DFT results

Within one-shot HSE06 on r²SCAN+rVV10 orbitals and geometries, a free-standing (111) slab of polar orthorhombic (Pca21) Hf₀.₅Zr₀.₅O₂ with 4 cation layers (polar axis c, Hf and Zr in alternate planes, bare) (remark: this method missed its lab check; the k-mesh can miss a band edge) is found to have an ionization energy from the bulk VBM at the positive polar surface of 7.30 eV and an IP (bulk VBM, P⁻ surface) of 8.80 eV.